With ωB97X-D3(BJ), we obtain for gaseous HfF2(OH)⁻ (singlet, anion of: difluoro(hydroxo)hafnium) a distance from the hafnium centre to a ligand fluorine atom of 1.954 Å, a Hf–O interatomic distance of 1.985 Å, a F–Hf–F interatomic angle of 119 deg and a F-Hf-O bond angle of 120 deg.
Calculations on the gas-phase ligand exchange HfF4 + Si2H6 → HfHF3 + SiH3SiH2F with ωB97X-D3(BJ) yield a length of the reacting Hf–F bond in the first reactant of 1.90 Å, a Mayer bond order of the reacting Hf-F bond in the first reactant of 0.98, a q_Hirshfeld(Hf) in the first reactant of 1.07 e, a length of the reacting Si–H bond in the second reactant of 1.49 Å, a Mayer bond order in reactant 2 of the Si–H bond involved in the reaction of 0.95 and a Hirshfeld stockholder charge on the Si atom where the second reactant reacts of 0.2 e.
With ωB97X-D3(BJ), we obtain for the gas-phase proton-transfer reaction HfF₄ + HCOOH → Hf(HCOO)F₃ + HF a length of the reacting Hf–F bond in the first reactant of 1.90 Å, a Mayer bond order of the reacting Hf-F bond in the first reactant of 0.98, a q_Hirshfeld(Hf) in the first reactant of 1.07 e, a length of the reacting H–O bond in the second reactant of 0.97 Å and a Mayer bond order in reactant 2 of the H–O bond involved in the reaction of 0.95.
With ωB97X-D3(BJ), we obtain for gaseous HfF2Cl⁺ (singlet, cation of: chlorodifluorohafnium) a distance from the hafnium centre to a ligand fluorine atom of 1.847 Å, a Hf–Cl interatomic distance of 2.256 Å, a Cl-Hf-F bond angle of 111 deg and a F–Hf–F interatomic angle of 110 deg.